Al1 As4 In3 in P$\bar{4}$3m by GGA-PBEsol => ΔH$_f$ -0.24 eV per atom
Hg4 S2 Se1 Te1 in P3m1 by PET-MAD-S 1.6 (machine-learned potential) => ΔH$_f$ -0.20 eV per atom
Mo2 Se3 Te1 in P3m1, P3m1 ordering, 15% unlike pairs by PET-OMat-S+D3(BJ) (machine-learned potential) => ΔH$_f$ -0.56 eV per atom
Pd2 Sc1 Si2 Ta1 in R3m by r²SCAN (remark: doubtful: it includes the strain energy of another functional's geometry) => ΔH$_f$ -0.63 eV per atom
Al1 N4 Sc2 Y1 in Pmm2 by GGA-PBEsol => ΔH$_f$ -1.69 eV per atom
Nb1 Si4 Ta1 Ti2 in Pmm2 by r²SCAN (remark: doubtful: it includes the strain energy of another functional's geometry) => ΔH$_f$ -0.41 eV per atom
Mo1 O9 W2 in Cmmm by GGA-PBEsol => ΔH$_f$ -2.11 eV per atom
Hg1 S4 Si1 Zn1 in I$\bar{4}$ by GGA-PBE => ΔH$_f$ -0.56 eV per atom